* GaCoMn (No. 107): HSE12 net spin moment 1.8 μB/atom
* HgGd(110) (No. 221), 7.8 Å thin film: hybrid DFT (HSE06) net spin moment 3.9 μB/atom